DFT results

crystal	symmetry	system	theory	remark	result
the gas-phase dissociative ionization e⁻ + Hacnac → acnac⁺ (rearranged) + H + 2 e⁻	-	parent molecule: 4-methylamino-3-penten-2-one, acnac: the neutral radical of the 4-methylamino-3-penten-2-onato ligand	ωB97M-V//ωB97X-D3(BJ)	-	0 K thermochemical threshold energy 10.07 eV
C	No. 227	one-dimensional strain normal to (100), laterally clamped	r²SCAN	past the first instability in r2SCAN	stiffness of the softest long-wavelength acoustic mode at a tensile strain of 33% -19.2 GPa
amorphous In-Ga-Zn-O (In:Ga:Zn = 2:1:3)	-	O atom (neighbours Ga at 2.01 Å (which has 4 O), Ga at 2.01 Å (4 O), Zn at 2.06 Å (4 O), Zn at 2.14 Å (4 O); 2.21 Å from the defect) at an O vacancy (charge +2; the missing O was bonded to 1 In, 1 Ga and 2 Zn; nearest metals Zn at 2.1 Å, Zn at 2.2 Å, In at 2.4 Å, Ga at 2.5 Å and In at 3.0 Å)	r2SCAN ΔSCF	not checked against measurements; a learned potential made the glass; without the cell's charged background, about 0.2 eV higher per unit of positive charge	O 1s core-level binding energy shift relative to the O average in the defect-free film 1.17 eV
Mg+Zr co-substituted rocksalt GaN (cation-site fractions: 8.33% Mg, 8.33% Zr)	-	no applied stress, one SQS realization with cell contents Ga40Mg4Zr4N48	r²SCAN	not checked against measurements	lattice constant a 4.272 Å
gas-phase dissociative ionization e⁻ + GaMe(SH) → Ga(SH) + CH3⁺ + 2 e⁻	-	-	r2SCAN-D4//ωB97X-D3(BJ)	not checked against measurements	0 K thermochemical threshold energy 11.33 eV
P at the Σ5 (310)[001] symmetric tilt grain boundary in fcc Cu	-	one solute atom per 0.81 nm²	r²SCAN	only its sign was checked against measurements	change in ideal work of separation per segregant atom, Rice-Wang thermodynamic model, segregant remaining at its as-fractured site (negative if embrittling) -0.59 eV; ΔW_sep per unit area, no solute redistribution after cleavage -0.12 J m-2
Pb2ZrTiO6 (lead zirconium titanium oxide)	No. 160	C at an interstitial site	HSE06	a lower state may be missing; the host's gap is unsure; this method missed its lab check	(4+/2-) level relative to the valence band maximum 2.65 eV; (4+/2-) level's depth below the conduction band minimum 1.28 eV
(100)-cut slab of θ-Al2O3 (C2/m) with 6 cationic layers and vacuum on both sides	-	indexing cell 11.8 × 2.9 × 5.6 Å, surface cell 2×1, H2O coverage per face: 5 per 33 Å²	one-shot HSE06 on r2SCAN+rVV10 orbitals and geometries	the same calculation in r2SCAN+rVV10 missed its lab check	surface energy (mean of both faces, relative to the crystal and free H2O at 0 K) -0.70 J m-2; integral adsorption energy per H2O, starting from the uncovered film (negative for exothermic uptake) -0.558 eV
amorphous InGaZnO4 of low density (4.75 g/cm³)	-	Ga atom (bonded to 4 O; 3.19 Å from the defect) at an O vacancy (charge +2; the missing O was bonded to 2 In, 1 Ga and 1 Zn; nearest metals Ga at 2.1 Å, In at 2.2 Å, In at 2.7 Å, Zn at 2.9 Å and Ga at 3.1 Å)	LAK on r2SCAN geometries	such values missed their lab check; a learned potential made the glass; includes a lasting rearrangement of the glass	⁷¹Ga C_Q 24.2 MHz
Os	P63/mmc	coherent twin boundary on (10-11)	LDA on r2SCAN geometries	not checked against measurements	planar fault energy 820 mJ/m²
Si–Si bond-breaking reaction between HF2⁻ and SiH2(OH)-Si(SiH3)2GeH3, a cluster model for SiGe, in water	-	with 3 extra explicit water molecules and 1 M etchant, via an associative route other than the lowest route identified	ωB97M-V/C-PCM//B3LYP-D4	this method missed its lab check; rough, as a constrained structure stands in for a saddle	Gibbs energy of activation at 25 °C taken as the largest increase from the reactants or any preceding minimum 89.7 kJ/mol
CuAl2 intermetallic	No. 140	substrate-free layer, 1.84 nm thick, parallel to the (110) plane, atomic layers: 17, termination: Al on both faces, as-cut spacing to next Al layer: 1.35 Å, adsorbate: ordered O on top face, coverage: 4.9 atoms/nm²	RPBE on rescaled r2SCAN geometries	this method missed its lab check on elements' work functions	average work function of the top and bottom surfaces 4.21 eV
amorphous In-Ga-Zn-O (In:Ga:Zn = 2:1:1)	-	Zn atom (bonded to 5 O at 2.02 to 2.37 Å), quenched, defect-free, sample ID 6	r2SCAN with semicore states	such values missed their lab check; a learned potential made the glass	⁶⁷Zn C_Q -11.6 MHz
thermal ALD of IrAl on Al/Ir-terminated IrAl(110) from IrF6, then Al(CH3)2Cl, then H2	-	doses: 10 Pa for 2 s then 100 Pa for 10 s then 100 Pa for 10 s, with 5 s purges	a mean-field microkinetic model on rev-vdW-DF2 (worse than guessing on published processes)	this model missed its lab check; saturation is unsure, as dense layers rebuild the surface; rests on which adsorbates are assumed to crowd each other; the precursor may go on decomposing, so the real window may end far lower; the film may be impure; by-products leave only because the model's crowding weakens their binding; near this end, the outcome rests on a by-product's vapour pressure, which is very unsure	atomic layer deposition window, upper temperature (scanned 50–400 °C) 400 °C
α-quartz SiO2	P3221	P on Si's site, charge 0, spin 1/2, about C2 symmetry, nucleus: Si with 4 O at 1.60 to 1.62 Å, 4.5 Å from the atom with the most spin, mean of 2 alike	r2SCAN on HSE06 geometries	this charge is never the stable one	Voronoi spin population of the atom 0.000 electrons
surface dissociation step CH4* + * → CH3* + H* on Al/Co-terminated CoAl(110)	-	-	RPBE//rev-vdW-DF2	not checked against measurements	reaction energy at infinite separation of the adsorbed species 0.03 eV
the reaction CHNH2* → CHNH* + H* on Mo(110)	-	-	RPBE//rev-vdW-DF2	-	activation energy from the adsorbed reactant 0.82 eV
gaseous Ru(CO)(PH3)	-	name: carbonyl(phosphine)ruthenium	B2GP-PLYP-D3(BJ)//ωB97X-D3(BJ)	a ground state's spin is unsure	electronic energy difference (singlet minus triplet) -0.29 eV
amorphous In-Ga-Zn-O (In:Ga:Zn = 1:3:2)	-	O atom (bonded to 1 In, 1 Ga and 1 Zn; 3.61 Å from the defect) at an O vacancy (charge +2; the missing O was bonded to 2 In, 1 Ga and 1 Zn; nearest metals In at 2.1 Å, Ga at 2.2 Å, Zn at 2.5 Å, Zn at 3.6 Å and In at 3.6 Å)	LAK on r2SCAN geometries	such values missed their lab check; a learned potential made the glass	¹⁷O quadrupolar coupling constant C_Q 4.13 MHz
an isolated pair of neutral Rb and Cd atoms	-	lowest electronic state found, classical scattering by the repulsive part of the potential, by centre-of-mass energy	scalar-relativistic MP2	not checked against measurements	momentum-transport cross section for collisions at 100 eV 5.02 Å²; momentum-transport cross section for collisions at 300 eV 3.13 Å²; momentum-transport cross section for collisions at 1000 eV 1.77 Å²; momentum-transport cross section for collisions at 3000 eV 0.925 Å²
diamond cubic Si	No. 227	Y at an interstitial site, +2 charge state, S = 1/2, near-C3v symmetry	HSE06	-	sum of Si atomic spin populations 0.81 electrons; sum of Y atomic spin populations 0.19 electrons
bare Si(100), with buckled dimers (p(2×2)) versus dried amorphous SiO2, with strained, exposed Si and 1.4 free OH per nm²	-	initial uptake of PH3 with no inhibitor, precursor at 10 Pa	transition-state theory on optB88-vdW//r2SCAN+rVV10 (no better than guessing on published processes)	r2SCAN+rVV10 missed its lab check on sticking probabilities; first steps on ideal surfaces, not a film's selectivity; one patch of a glass that a learned potential made; the limits are for a further step that takes 1 s or no time; the slab has a lower form; this approach missed its lab check on selectivity; uptake on bare Si may be too low	lower limit of the log10 uptake rate ratio (bare Si to dried SiO2) at 400 °C 3.8; lower limit of the log10 uptake rate ratio (bare Si to dried SiO2) at 500 °C 1.7; lower limit of the log10 uptake rate ratio (bare Si to dried SiO2) at 600 °C 0.1; upper bound on the base-10 logarithm of the ratio of the uptake rate on adsorbate-free silicon to that on dried SiO2 at 400 °C 8.0; upper bound on the base-10 logarithm of the ratio of the uptake rate on adsorbate-free silicon to that on dried SiO2 at 500 °C 8.9; upper bound on the base-10 logarithm of the ratio of the uptake rate on adsorbate-free silicon to that on dried SiO2 at 600 °C 9.5
a free-standing (001) film of 6 cation layers cut from polar orthorhombic (Pca21) ZrO2	-	polar axis c, with 1 × (O²⁻ added on the positive face and O²⁻ taken off on the negative face) per 27 Å² cell, faces named by its polarization as cut	r2SCAN+rVV10	not checked against measurements; the film left that phase as it relaxed, and what it became depends on the search	layer-resolved ECoN, cation layer 1 from the positive (P+) polar surface 5.0; layer-resolved ECoN, cation layer 2 from the positive (P+) polar surface 6.7; layer-resolved ECoN, cation layer 3 from the positive (P+) polar surface 6.7; layer-resolved ECoN, cation layer 4 from the positive (P+) polar surface 6.6; layer-resolved ECoN, cation layer 5 from the positive (P+) polar surface 6.3; layer-resolved ECoN, cation layer 6 from the positive (P+) polar surface 4.9
bare ruthenium(0001) versus amorphous HfO2, OH coverage 6.7 nm⁻²	-	initial uptake of tetrakis(tert-butoxo)hafnium with no inhibitor, precursor pressure of 10 Pa	transition-state theory on r2SCAN+rVV10 (no better than guessing on published processes)	this method missed its lab check on sticking probabilities; first steps on ideal surfaces, not a film's selectivity; one patch of a glass that a learned potential made; this approach missed its lab check on selectivity; uptake on Ru(0001) may be too high	log10 of the uptake selectivity for Ru(0001) over HfO2 (ratio of rates) at 150 °C 0.0; log10 of the uptake selectivity for Ru(0001) over HfO2 (ratio of rates) at 250 °C 0.0; log10 of the uptake selectivity for Ru(0001) over HfO2 (ratio of rates) at 350 °C 0.0
bare Ru(0001)	-	ordered monolayer of the alcohol C12H26O (R-OH → RO* + ½ H2, R = dodecyl), 4.54 molecules per nm², 2 per cell	rev-vdW-DF2	this kind of calculation missed its lab check	height of the monolayer's topmost atom above that of the uncoated surface, excluding hydrogen atoms 13.6 Å
aqueous species In(C5H5N)(H2O)5³⁺	-	octahedral, singlet, ligand bound by 1 ring N; ligand, in any protonation state: pyridine	B3LYP-D4/C-PCM with no outer waters	-	O–H distance for the bond involving the most positive hydrogen atom 0.974 Å; ZPE correction 564.6 kJ/mol; coordination number of In 6
interstitial F at the coincidence interface of B20 CoSi(001) with Ta-terminated WC-type TaN(0001)	-	areal solute density 1/1.54 nm⁻², commensurate 8:21 surface cells, θ = 0°, ε(TaN) = -0.5%, -1.5%	PBEsol	the same calculation in r2SCAN missed its lab check; an idealized interface, with no sites tried inside the TaN; the interface was relaxed in a higher electronic state; the conductor would break within itself first	change in Griffith work of interfacial separation per solute atom (Rice-Wang, negative if embrittling), solute on the CoSi fracture surface -2.39 eV
scission of surface-bound CH2CNC into surface-bound CH2C and CN on Co(0001)	-	-	harmonic transition-state theory on r2SCAN+rVV10//rev-vdW-DF2	the same calculation in rev-vdW-DF2 missed its lab check on barriers	log₁₀ of the forward rate constant kf (s⁻¹) at 200 °C 11.8; log₁₀ of the forward rate constant kf (s⁻¹) at 300 °C 12.2; log₁₀ of the forward rate constant kf (s⁻¹) at 400 °C 12.4; lg(k_rev/s⁻¹) at 300 °C, site-normalised, unit coverages 2.6
Ca2Os3B5 (calcium osmium boride)	No. 5	structure optimized with r2SCAN, axes chosen so that a > c > b	PBEsol	-	average Fermi velocity 3.32 ×10⁵ m/s
scission of surface-bound W(CH3)4 into surface-bound W(CH3)3 and CH3 on W(110)	-	-	RPBE//rev-vdW-DF2	-	activation energy from the adsorbed reactant 0.04 eV
β-Si3N4(0001) (clean surface)	-	etch step CH2F2(g) → CH2F (on 1 N) + F (on 1 Si) (CH2F2 breaking its C-F bond), 1.50 nm² surface cell	r2SCAN+rVV10	the surface is metastable, as it has a lower form	vibrational zero-point correction to ΔE‡ with respect to the pre-reaction adsorption complex -0.10 eV; ΔZPE (separated reactants → TS) -0.06 eV; zero-point vibrational energy (ZPVE) correction to the pre-reaction adsorption energy 0.04 eV; zero-point energy difference, product minus isolated reactants 0.05 eV
thermal ALD of CoSi2 on Si-terminated CoSi2(111) from Co(tmeda)Cl2, then SiH4	-	doses: 10 Pa for 2 s then 100 Pa for 10 s, with 5 s purges, tmeda: tetramethylethylenediamine	a mean-field microkinetic model on r2SCAN+rVV10//rev-vdW-DF2 (worse than guessing on published processes)	this model missed its lab check; growth from the precursor alone may be false; the precursor already loosens a ligand as it lands; the model has no sink for the precursor's carbon, so any that stays limits growth; some by-products' volatility is assumed; saturation is unsure, as dense layers rebuild the surface; a dose's limit may be the assumed depth at some temperatures	lower bound of the atomic layer deposition temperature window, scanned over 50–400 °C 150 °C